First-principles data

TiHg [P4/nmm], no spin by r²SCAN => formation enthalpy -0.04 eV atom⁻¹